Computed values

Within RPBE, a single W adatom on Al(111) with Sn in a quarter of its top layer (remark: the same calculation in r2SCAN+rVV10 missed its lab check on metal adatoms; the adatom is metastable, as it's lower once it enters or rearranges the surface; the adatom is partly embedded, or the surface buckles under it; the added element's arrangement is assumed) is found to have an E$_{ad}$, free-atom reference (negative for exothermic adsorption) of -5.307 eV.

a single indium adatom on the fluorine-terminated (111) surface of silicon (one fluorine atom per top-layer atom) was studied in rev-vdW-DF2 (remark: the same calculation in r2SCAN+rVV10 missed its lab check on metal adatoms; an idealized termination), where its E$_{ad}$, free-atom reference (negative for exothermic adsorption) equals -1.750 eV.

an isolated Fe adatom on siloxane-terminated α-quartz SiO$_{2}$(0001) was studied in r²SCAN+rVV10 (remark: this method missed its lab check on metal adatoms), where its E$_{ad}$, free-atom reference (negative for exothermic adsorption) equals -0.277 eV.

Within rev-vdW-DF2, a single Ta adatom on diamond(111), with one H on each top C atom (remark: the same calculation in r2SCAN+rVV10 missed its lab check on metal adatoms) is found to have an E$_{ad}$, free-atom reference (negative for exothermic adsorption) of -0.269 eV.

a single S adatom on monolayer MoTe2 was studied in HSE06+D3(BJ)//r²SCAN+rVV10 (remark: not checked against measurements), where its E$_{ad}$, free-atom reference (negative for exothermic adsorption) equals -2.219 eV.

Within rev-vdW-DF2, an isolated Au atom on a WSe$_{2}$ monolayer under 3% in-plane biaxial tensile strain (remark: the same calculation in r2SCAN+rVV10 missed its lab check on metal adatoms) is found to have an E$_{ad}$, free-atom reference (negative for exothermic adsorption) of -0.883 eV.

Bi_1 on clean InP(110) was studied in HSE06+D3(BJ)//r²SCAN+rVV10 (remark: the same calculation in r2SCAN+rVV10 missed its lab check on metal adatoms), where its E$_{ad}$, free-atom reference (negative for exothermic adsorption) equals -2.060 eV.

a single Cr adatom on bare GaN(10-10) was studied in HSE06+D3(BJ)//r²SCAN+rVV10 (remark: the same calculation in r2SCAN+rVV10 missed its lab check on metal adatoms; the adatom is metastable, as it's lower once it enters or rearranges the surface), where its E$_{ad}$, free-atom reference (negative for exothermic adsorption) equals -2.178 eV.

isolated W_ad on Ru(0001) with a 1/4 ML N adlayer was studied in r²SCAN+rVV10 (remark: this method missed its lab check on metal adatoms; the slab's magnetism may be an artefact; the added element's arrangement is assumed), where its E$_{ad}$, free-atom reference (negative for exothermic adsorption) equals -6.152 eV.

Within rev-vdW-DF2, a single Cl adatom on bare CoSi2(111), ending in a Si-Co-Si trilayer (remark: not checked against measurements) is found to have an E$_{ad}$, free-atom reference (negative for exothermic adsorption) of -3.235 eV.

a single Pt adatom on 3% biaxially tensile-strained Cu(100) was studied in DFT (PBEsol) (remark: the same calculation in r2SCAN+rVV10 missed its lab check on metal adatoms), where its E$_{ad}$, free-atom reference (negative for exothermic adsorption) equals -5.685 eV.

Within RPBE, a single B atom adsorbed on W(110) (remark: not checked against measurements) is found to have an E$_{ad}$, free-atom reference (negative for exothermic adsorption) of -6.089 eV.